Calculated properties

We ran DFT-PBEsol on MnIr3Al2 (P-3m1) and found that its average DOS within approximately ±0.2 eV of the Fermi level is 0.361 states/eV per atom, its spin polarization near the Fermi level is 86.63 %, its G_Hill is 119.9 GPa, its VRH Young's modulus is 310.0 GPa, its C11 is 431.0 GPa and its C12 is 175.8 GPa.

When the (0 1 0) facet of Au5Cu (Amm2) (5.7 Å thick film) is calculated with DFT-HSE06, the average DOS within approximately ±0.2 eV of the Fermi level is 0.177 states/eV per atom.

We ran DFT-r2SCAN on the (10-10) surface of Ba2Ca7 (P-31m) (11.9 Å film) and found that its average DOS within approximately ±0.2 eV of the Fermi level is 1.472 states/eV per atom.

We ran SOGGA on the (001) surface of Ir2RhAl8 (Immm) (11.4 Å film) and found that its average DOS within approximately ±0.2 eV of the Fermi level is 0.336 states/eV per atom.

We ran r2SCAN+rVV10 on the (11-20) facet of PtNi3Cu2Al4 (P3m1) (6.0 Å thick film) and found that its average DOS within approximately ±0.2 eV of the Fermi level is 0.511 states/eV per atom.

When the (1 1 0) facet of ScPtAgIn (F-43m) (7.0 Å thick film) is calculated with r2SCAN+SOC (remark: doubtful), the average DOS within approximately ±0.2 eV of the Fermi level is 0.492 states/eV per atom.

We ran DFT-r2SCAN on the (100) surface of Zr3W3N4 (C2) (7.8 Å film) and found that its average DOS within approximately ±0.2 eV of the Fermi level is 0.422 states/eV per atom.

We ran DFT-HSE06 on the (11-20) facet of ordered YAs0.5Sb0.5 (P6_3/mmc) (10.4 Å thick film) and found that its average DOS within approximately ±0.2 eV of the Fermi level is 0.076 states/eV per atom.

We ran DFT-HSE06 on the (1 0 0) facet of Ca2Pd2Ge (C2/c) (9.4 Å thick film) and found that its average DOS within approximately ±0.2 eV of the Fermi level is 0.360 states/eV per atom.

When the (10-10) surface of YPdZn (P-62m) (6.2 Å film) is calculated with DFT-PBEsol (remark: doubtful), the average DOS within approximately ±0.2 eV of the Fermi level is 0.639 states/eV per atom.

We ran DFT-HSE06 on the (10-11) surface of AlB2-type TiB2 (P6/mmm) (12.1 Å film) and found that its average DOS within approximately ±0.2 eV of the Fermi level is 0.179 states/eV per atom.

When the (1 1 0) facet of Au3In3Sn2 (Pmm2) (9.5 Å thick film) is calculated with DFT-r2SCAN, the average DOS within approximately ±0.2 eV of the Fermi level is 0.358 states/eV per atom.

When the (1 0 0) facet of Fe2Co2Ni (I4mm) (3.7 Å thick film) is calculated with HSEsol (remark: doubtful: the run may have ended in a false, metastable or unconverged electronic or spin state), the average DOS within approximately ±0.2 eV of the Fermi level is 0.269 states/eV per atom, the spin polarization near the Fermi level is -8.55 % and the largest local spin magnetic moment μ_spin is 3.215 μ_B.

We ran DFT-HSE06 on the (1 0 1) facet of Sc4ZrRu5 (P4/mmm) (12.5 Å thick film) and found that its average DOS within approximately ±0.2 eV of the Fermi level is 0.536 states/eV per atom.

We ran TM on the (10-11) facet of Pt3Ag2 (R-3m) (9.6 Å thick film) and found that its average DOS within approximately ±0.2 eV of the Fermi level is 0.980 states/eV per atom.

We ran DFT-r2SCAN on the (10-10) facet of Sc4Rh2CuZn (R-3m) (3.9 Å thick film) and found that its average DOS within approximately ±0.2 eV of the Fermi level is 0.834 states/eV per atom.